1. ordered inverse spinel Zn2SnO4 [#91], indium-on-zinc substitution, at the 4a Wyckoff position with 6 O nearest neighbours, average distance 2.13 Å: DFT-HSE06 (remark: a further charge may be stable; this method missed its lab check) highest stable charge state 1 e, lower limit of the stable charge states 0.00 e
2. a-Al2O3 slab with 7.2 surface OH per nm², reaction Ru(tmm)(CO)3 → Ru(tmm)(CO)2* + CO (Ru(tmm)(CO)3 = tricarbonyl(trimethylenemethane)ruthenium) at a full inhibitor layer of (dimethylamino)trimethylsilane (bound by SiMe3(NMe2) + H* → SiC3H9* + C2H7N; 2.7 per nm²), less one molecule per cell,, supercell area 1.11 nm², p_gas = 10 Pa: transition-state theory on optB88-vdW//r²SCAN+rVV10 (remark: not checked against measurements; one patch of a glass that a learned potential made; the slab has a lower form; with estimated vibrations) log10 of the net rate per site in s⁻¹ at 150 °C, ignoring competing reactions -10.3, log10 of the net rate per site in s⁻¹ at 250 °C, ignoring competing reactions -8.4, log10 of the net rate per site in s⁻¹ at 350 °C, ignoring competing reactions -7.2
3. a-HfO2 slab with 6.7 surface OH per nm², (cyclopentadienyl)tris(dimethylamido)hafnium adsorbed on a full inhibitor layer of hexanethiol (bound by HexSH + OH* → C6H13S* + H2O; 4.2 per nm²), less one molecule per cell,, supercell area 1.19 nm², p_gas = 10 Pa: transition-state theory on rev-vdW-DF2//r²SCAN+rVV10 (remark: not checked against measurements; one patch of a glass that a learned potential made; the reference layer relaxed to a lower form; with estimated vibrations) log10(θ) at adsorption-desorption equilibrium for the intact molecule, 250 °C, reactions ignored -8.0
4. free pair of neutral fluorine and rhenium atoms, lowest electronic state found, classical scattering, repulsive part of the potential, vs. center-of-mass energy: scalar-relativistic CCSD(T) (remark: not checked against measurements) σ_m at 100 eV 2.90 Å², σ_m at 300 eV 1.82 Å², σ_m at 1000 eV 0.979 Å², σ_m at 3000 eV 0.485 Å²